- tricarbonyl(1,3-cyclohexadiene)ruthenium adsorbed on hydroxylated anatase TiO2(001), with 4.7 terminal OH per nm², associative (non-dissociative) adsorption at 0.78 nm⁻²: RPBE-D3//r2SCAN+rVV10 (remark: not checked against measurements; the real surface's reconstruction is left out) energy of adsorption, negative when adsorption is favorable -0.79 eV
- clean Si-Co-Si trilayer-terminated CoSi2(111), C atom (in C2H5; bonded to 3 H and C) of reacted ZnEt2 (split into C2H5Zn (on Co and Si) and C2H5 (on Si)), adsorbate coverage of 0.91 per nm²: RPBE ΔSCF on r2SCAN+rVV10 geometries (remark: its lab check passed, but had no case like this; other products may be lower) C 1s core-level binding energy relative to E_F (calibrated against one experimental peak) 283.92 eV
- α-Al2O3 (R-3c), Ge on Al's site, charge +1, no free-carrier scattering, 1e20 defects/cm³: HSE06 (partly with r2SCAN force constants) + T-matrix and Boltzmann transport (remark: the same calculation in r2SCAN missed its lab check on dopants that give free carriers) ⟨τ_ph-def⁻¹⟩ at 2 THz (mass difference only) 0.25 ns⁻¹, ⟨τ_ph-def⁻¹⟩ at 3 THz (mass difference only) 1.7 ns⁻¹, ⟨τ_ph-def⁻¹⟩ at 4 THz (mass difference only) 8.5 ns⁻¹, ⟨τ_ph-def⁻¹⟩ at 6 THz (mass difference only) 140 ns⁻¹, ⟨τ_ph-def⁻¹⟩ at 8 THz (mass difference only) 84 ns⁻¹, ⟨τ_ph-def⁻¹⟩ at 12 THz (mass difference only) 38 ns⁻¹
- elementary step Ru(CO)5* → Ru(CO)4* + CO* on the Ru/Si-terminated (110) surface of RuSi in the CsCl structure type: rev-vdW-DF2 (remark: this method missed its lab check; it probably has a faster way to split; further bonds break past the saddle) activation energy (E_a) relative to the adsorbed reactant state 0.22 eV, apparent activation barrier, referenced to the gas-phase reactant -1.82 eV
- cubic aluminum (Al) (Fm-3m), Ni on Al's site at the top of the slip by 1/6[11-2] on (111): RPBE on r2SCAN geometries (remark: not checked against measurements) E_seg at the site nearest the fault plane, negative for binding 0.012 eV, E_seg at the most stable site near the fault, negative for binding -0.032 eV
- zircon-type ZrSiO4, Al incorporated on the Zr sublattice (Al(Zr)): r2SCAN with HSE06 band edges + a polaron self-interaction correction (remark: a charge may not be stable; the host's gap may be too narrow; the carriers probably lie mostly on the host's atoms; this method missed its lab check) (0/-) defect level above the top of the valence band 1.25 eV, (0/-) defect level below the bottom of the conduction band 5.20 eV
- hydrogen-terminated GaN(000-1) surface, reaction GaH(g) + H* → GaH2* (insertion in a surface bond) at a surface N atom, fractional H surface coverage 0.75, slab supercell with 1.05 nm² surface area per side: r2SCAN+rVV10 Ga–N distance for the bond formed in the reaction, in the product 2.06 Å, Ga–H distance for the bond formed in the reaction, in the product 1.56 Å
- HfCl4 on a clean Si(111) slab with a (2×2) adatom–rest-atom structure, associative (non-dissociative) adsorption at 0.65 nm⁻²: r2SCAN+rVV10 (remark: partly dissociated, with a bond stretched by over 18%; at best metastable, as a reacted form is lower in r2SCAN+rVV10) total Bader charge summed over the adsorbate atoms, net of nuclear charge -0.43 e, E_vac(after adsorption) − E_vac(before adsorption) 0.21 eV
- monoclinic HfO2 (P21/c), Cu on Hf's site, charge -2, spin 1/2, about C1 symmetry, nucleus: Cu with 4 O at 1.91 to 2.11 Å, part of the defect and with the most spin: HSE06 (remark: transition-metal guests' couplings missed their lab check; much of the isotropic part may be the PAW potential's error; the orbital term is left out, and may be large) smallest-magnitude principal value of the ⁶³Cu hyperfine tensor 5.15 MHz, intermediate-magnitude principal value of the ⁶³Cu hyperfine tensor -50.3 MHz, principal copper-63 hyperfine component of greatest magnitude -889 MHz, core-polarization contribution to the isotropic hyperfine coupling constant of ⁶³Cu -233 MHz
- one hydrogen atom introduced into the amorphous Ti60Ni40 structure, in one cell, at the highest saddle of the easiest endless path, with nearby atoms Ni 1.59, Ti 1.87, Ti 1.97, Ti 1.97 Å away, without zero-point energy: r2SCAN (remark: this method missed its lab check on diffusion barriers; for H in metallic glasses such barriers are mostly above the measured ones; a learned potential made the glass) permeability activation energy E_Φ per atom referenced to H2(g) -0.15 eV, diffusion energy barrier 0.62 eV
- molybdenite (molybdenum disulfide) (P6_3/mmc), F incorporated on the S sublattice paired with C incorporated on the S sublattice (F(S)–C(S)), 2H polytype, experimental lattice constants, charge state -1: r2SCAN (remark: such values missed their lab check, which had only other elements) Mo 3d binding-energy shift from the defect-free crystal in the initial-state approximation (average of 2 atoms 1.7 Å from the defect center) -0.37 eV, initial-state Mo 3d core-level binding energy shift relative to the pristine crystal for an atom 2.1 Å from the defect center -0.75 eV, S 2p binding-energy shift from the defect-free crystal in the initial-state approximation (average of 2 atoms 3.3 Å from the defect center) -0.44 eV, S 2p binding-energy shift from the defect-free crystal in the initial-state approximation (average of 2 atoms 3.4 Å from the defect center) -0.45 eV, mean S 2p BE shift vs. defect-free bulk in the initial-state approximation (2 atoms 3.5 Å from the defect centre, lower-valued of 2 groups at this distance) -0.48 eV, initial-state ΔE_B(S 2p) w.r.t. perfect crystal (avg. of 2 atoms at r = 3.5 Å from defect center, higher-valued of 2 site types at this r) -0.34 eV
- BN (F-43m), C on B's site, with the pure elements as reservoirs: rev-vdW-DF2 with HSE06 band edges (remark: not checked against measurements) ΔH_f (E_F = E_VBM + E_g/2) 4.38 eV, favored charge state for the Fermi level at the gap center 1 e
- clean (110) surface of tungsten, Cl atom (in Cl3MoO; bonded to Mo, and to W of the surface) of the adsorbed product of the step MoOCl4 → MoOCl3* + Cl*, adsorbate coverage of 0.88 per nm²: RPBE ΔSCF on r2SCAN+rVV10 geometries (remark: not checked against measurements; not fully relaxed in its magnetic state; the product may have lower forms) Cl 2p3/2 XPS chemical shift referenced to Cl bonded to Mo in the free MoOCl4 molecule after addition of the adsorbate-free surface's work function -2.27 eV
- a-SiO2 with a surface OH coverage of 4.1 per nm², reaction O-H* + Ru(chd)(CO)3 → O-Ru(CO)3(chd·H)* (Ru(chd)(CO)3 = tricarbonyl(1,3-cyclohexadiene)ruthenium) at a full inhibitor layer of bis(dimethylamino)dimethylsilane (bound by SiMe2(NMe2)2 + H* → SiC4H12N* + C2H7N; 2.1 per nm²), less one molecule per cell,, surface cell area 1.45 nm²: HSE06-D3(BJ)//r2SCAN+rVV10 (remark: not checked against measurements; an unconfirmed saddle; one patch of a glass that a learned potential made; the reference layer relaxed to a lower form; the slab has a lower form) energy of the transition state with respect to the separated reactants 0.77 eV, barrier height measured from the adsorbed state 1.52 eV, transition-state destabilization by the inhibitor (positive if raised), inhibited minus uninhibited surface at their respective best sites 0.91 eV
- Pd2Al3 (P-3m1), Al vacancy, the 2d Al site: RPBE + dilute-defect thermodynamics (remark: not checked against measurements) effective defect formation energy in the stoichiometric compound at low temperature 1.95 eV
- bare Pt(111), reaction [C6H6N]H* + Hf(NMe2)4 → [C6H6N]Hf(NMe2)3* + HNMe2 (Hf(NMe2)4 = tetrakis(dimethylamido)hafnium) at a full inhibitor layer of aniline (bound by aniline → aniline*; 1.8 per nm²), 1.67 nm² cell: r2SCAN+rVV10 transition-state H-N distance of the reacting pairs, shorter of the two 1.25 Å, reacting H-N distance at the transition state (longer of two) 1.35 Å, transition-state Hf-N distance of the reacting pairs, shorter of the two 2.18 Å, reacting Hf-N distance at the transition state (longer of two) 2.56 Å
- the reaction Ti(C6H6)* → Ti(cyclo[CCHCHCHCHCH])* + H* on Al-terminated Al3Ti(110): harmonic transition-state theory on r2SCAN+rVV10//rev-vdW-DF2 (remark: the same calculation in rev-vdW-DF2 missed its lab check on barriers; may include the slab's own magnetism) 300 °C reverse rate constant per site at unit coverages, log10(k/s⁻¹) 3.5
- gaseous NiCpH, name: (cyclopentadienyl)hydridonickel: PBE0-D3(BJ)//ωB97X-D3(BJ) (remark: not checked against measurements) ionisation energy (vertical) 8.41 eV, ionization energy (adiabatic, cation rearranged) 7.03 eV, vertical photodetachment energy of the anion 1.44 eV
- the gas-phase dissociation Ru(CO)3(PH3) → Ru(CO)3 + PH3: B2GP-PLYP-D3(BJ)//ωB97X-D3(BJ) (remark: not checked against measurements) bond dissociation energy at 0 K 1.77 eV
- free-standing (010) slab of polar orthorhombic (Pca21) Hf0.5Zr0.5O2 with 6 cation layers, polarization along c, alternating Hf and Zr planes, 2 O replaced by NH per 27 Å² cell on each surface: r2SCAN+rVV10 (remark: not checked against measurements) polar displacement in the middle of the film as a fraction of the bulk value, along the bulk displacement direction 116 %, magnitude of the in-plane cation–anion polar displacement at the film center 0.336 Å, magnitude of the out-of-plane cation–anion polar displacement at the film center 0.000 Å
- layer of adsorbed SiH3 on Si-terminated hexagonal MoSi2(10-11), supercell area of 1.07 nm²: optB88-vdW//rev-vdW-DF2 (remark: not checked against measurements; at best metastable in rev-vdW-DF2) E_f per adsorbate at 4.7 nm⁻² (average, referenced to SiH4(g) and H2(g)) -0.44 eV, E_f per adsorbate at 5.6 nm⁻² (average, referenced to SiH4(g) and H2(g)) -0.41 eV, E_f per adsorbate at 6.6 nm⁻² (average, referenced to SiH4(g) and H2(g)) -0.31 eV
- thermal ALD of IrSi on Si-terminated IrSi(011) (b < a < c) using Ir(Me-amd)(CO)2 followed by SiH2I2, doses: 10 Pa for 2 s then 100 Pa for 10 s, with 5 s purges, Me-amd: N,N'-dimethylacetamidinate: a mean-field microkinetic model on optB88-vdW//rev-vdW-DF2 (worse than guessing on published processes) (remark: this model missed its lab check; growth from the precursor alone may be false; the precursor already loosens a ligand as it lands; the model has no sink for the precursor's carbon, so any that stays limits growth; some by-products' volatility is assumed; no growth of IrSi, with solid Si3N4 favoured; that may be false, as this functional puts deposition too far uphill; not yet steady) net Ir GPC at 100 °C 0.0078 atoms/nm², net Si GPC at 100 °C 0.013 atoms/nm²
- antipolar o-Hf0.5Zr0.5O2 (Pbca) containing 6.25% Gd and 3.12% Ti on a cation basis plus compensating V_O on 1.56% of the O sublattice, no applied stress, one SQS realization with cell contents Zr15Hf14Gd2TiO63: r2SCAN (remark: not checked against measurements) minimum pseudocubic lattice parameter 5.059 Å, b_pc (a_pc ≤ b_pc ≤ c_pc) 5.090 Å, longest pseudocubic lattice constant 5.264 Å
- scission of surface-bound CH3CC into surface-bound CH3C and a carbon adatom on Ru(10-11): r2SCAN+rVV10//rev-vdW-DF2 (remark: the same calculation in rev-vdW-DF2 missed its lab check) activation energy (E_a) relative to the adsorbed reactant state 0.55 eV
- amorphous 1:1:2 indium-gallium-zinc oxide, In atom (bonded to 4 O; to 5 O without the defect; 3.23 Å from the defect) at interstitial H (charge +1; as a hydroxyl; nearest metals Zn at 2.3 Å, Ga at 2.4 Å, Ga at 2.7 Å, Zn at 2.9 Å and Zn at 3.1 Å): LAK on r2SCAN geometries (remark: such values missed their lab check, which had only other elements; a learned potential made the glass; includes a lasting rearrangement of the glass) ¹¹⁵In quadrupolar coupling constant C_Q 193 MHz
- the gas-phase dissociative ionization e⁻ + SnH2(NMe3) → SnH(NMe3) + H⁺ + 2 e⁻: CCSD(T)//ωB97X-D3(BJ) (remark: not checked against measurements) thermochemical reaction threshold ΔE(0 K) 16.38 eV
- cubic niobium (Nb) (Im-3m), free-standing 1.09 nm diameter [110] nanowire, 24-atom repeat unit, axial transport at 300 K: r2SCAN (remark: not checked against measurements; magnetic here, unlike the bulk, perhaps spuriously; functionals differ widely on its moments; the k-mesh may miscount a channel) ballistic Landauer conductance at μ − E_F = -0.2 eV 9.38 G₀, ballistic Landauer conductance at μ − E_F = -0.1 eV 9.22 G₀, ballistic Landauer conductance at μ − E_F = +0.1 eV 6.47 G₀, ballistic Landauer conductance at μ − E_F = +0.2 eV 7.70 G₀
- aqueous equilibrium [WO3(OH)]⁻ + Cl⁻ + H2O + H⁺ ⇌ [WO2Cl(OH)2(H2O)]⁻: r2SCAN-D4/SMD//B3LYP-D4 with 12 explicit outer waters (remark: not checked against measurements, and ωB97M-V/SMD's mean absolute error on binding constants is 1.8 log units) decadic logarithm of K_eq at 25 °C -1.0
- antipolar Pbca-Hf0.5Zr0.5O2 with 3.12% of the host cations replaced by tellurium, no applied stress, one SQS realization with cell contents Zr16Hf15TeO64: LDA (remark: not checked against measurements) energy referenced to the polar Pca21 structure -12.5 meV per formula unit
- one oxygen atom introduced into the amorphous Ti35Si22N43 structure, in one cell, at the most stable site, with nearby atoms Si 1.71, Ti 2.09, Ti 2.14, Ti 2.17, Ti 2.30 Å away: r2SCAN (remark: a most stable site has a host atom moved to another place, and a lower one may have been missed; a learned potential made the glass) Bader effective charge of O -1.53 e, approx. partial volume V_O 4.5 Å³, largest single-atom displacement in the host matrix (species: N) 3.19 Å
- orthorhombic nickel monosilicide (NiSi) (Pnma), free-standing 0.56 nm thick (001) film, 8 atomic planes, both surfaces ending in Si 0.59 Å above the adjacent Ni plane as cut: r2SCAN (remark: not checked against measurements) excess energy with respect to bulk at 0 K 0.539 eV atom⁻¹, excess energy per unit nominal surface area at 0 K 2.02 J m⁻²
- InCl3 adsorbed on hydroxylated monoclinic ZrO2(-111), with 4.5 bridging OH per nm², coverage 0.75 per nm², intact: RPBE-D3//r2SCAN+rVV10 (remark: not checked against measurements; counts from the monomer, though the vapour can be largely dimers; a bond of the surface opens) energy of adsorption, negative when adsorption is favorable -2.37 eV